Simulation summary

r²SCAN+rVV10 gives Pca2₁ Hf$_{0.25}$Zr$_{0.75}$O$_{2}$ with 6.25% La on cation sites, compensated by vacancies on 1.56% of O sites (zero pressure, single Zr$_{23}$Hf$_{7}$La$_{2}$O$_{63}$ SQS realization, uniform (no nucleation or domain walls) switching through the tetragonal phase) (remark: this method missed its lab check; real films switch at far lower fields) an intrinsic coercive field from the path's steepest slope (forward) of 8.5 MV/cm and an intrinsic coercive field from the path's steepest slope (backward) of 4.3 MV/cm.
DFT-LDA gives wurtzite GaN with Zn on 8.33% of the cation sites and Si on 8.33% of the cation sites ((0001) film at 0% biaxial strain, one quasi-random Ga40Zn4Si4N48 cell, uniform polarization reversal through the layered hexagonal structure) (remark: the same calculation in r2SCAN+rVV10 missed its lab check; real films switch at far lower fields) an intrinsic coercive field from the path's steepest slope (forward) of 45.1 MV/cm and an intrinsic coercive field from the path's steepest slope (backward) of 44.2 MV/cm.
r²SCAN+rVV10 gives Pca2₁ HfO$_{2}$ with 6.25% Mg on cation sites, compensated by vacancies on 3.12% of O sites (+2% biaxially strained (111) film, disorder represented by a single Hf$_{30}$Mg$_{2}$O$_{62}$ SQS, concerted polarization flip along the tetragonal pathway) (remark: this method missed its lab check; the tetragonal structure is distorted; real films switch at far lower fields) an intrinsic coercive field from the path's steepest slope (forward) of 12.9 MV/cm and an intrinsic coercive field from the path's steepest slope (backward) of 13.4 MV/cm.
r2SCAN meta-GGA predicts that Pca2₁ ZrO$_{2}$ with 6.25% Al on cation sites and compensating vacancies on 1.56% of O sites, dopants filling adjacent cation planes perpendicular to the b axis in turn (unclamped Zr$_{30}$Al$_{2}$O$_{63}$ supercell, homogeneous polarization inversion via centrosymmetric Pbcm, O shifting across the cation planes) (remark: the same calculation in r2SCAN+rVV10 missed its lab check; real films switch at far lower fields) has an intrinsic coercive field from the path's steepest slope (forward) of 14.5 MV/cm and an intrinsic coercive field from the path's steepest slope (backward) of 17.9 MV/cm.
DFT-LDA gives Ba,Ta-codoped polar orthorhombic HfO$_{2}$ (Pca2₁) with 3.12% Ba and 6.25% Ta on the cation sites (unstressed, one Hf$_{29}$Ta$_{2}$BaO$_{64}$ SQS, uniform polarization inversion, SA-type oxygen displacement across the cation planes, Pbcm structure on the path) (remark: the same calculation in r2SCAN+rVV10 missed its lab check; real films switch at far lower fields) an intrinsic coercive field from the path's steepest slope (forward) of 19.0 MV/cm and an intrinsic coercive field from the path's steepest slope (backward) of 19.0 MV/cm.
DFT (PBEsol) gives Ti-doped polar orthorhombic HfO$_{2}$ (Pca2₁) with Ti on 6.25% of cation sites ((001) epitaxial film, biaxial strain of 0%, alloy modelled by one Hf$_{30}$Ti$_{2}$O$_{64}$ SQS, spatially uniform switching where the spacer layers turn polar and the polar layers turn into spacers) (remark: the same calculation in r2SCAN+rVV10 missed its lab check; real films switch at far lower fields) an intrinsic coercive field from the path's steepest slope (forward) of 25.3 MV/cm and an intrinsic coercive field from the path's steepest slope (backward) of 22.6 MV/cm.
DFT (PBEsol) gives indium- and yttrium-codoped wurtzite AlN, with 8.33% and 8.33% of cation sites occupied, respectively (zero pressure, single Al$_{40}$In$_{4}$Y$_{4}$N$_{48}$ SQS realization, uniform (no nucleation or domain walls) switching through the layered hexagonal structure) (remark: the same calculation in r2SCAN+rVV10 missed its lab check; real films switch at far lower fields) an intrinsic coercive field from the path's steepest slope (forward) of 27.2 MV/cm and an intrinsic coercive field from the path's steepest slope (backward) of 26.4 MV/cm.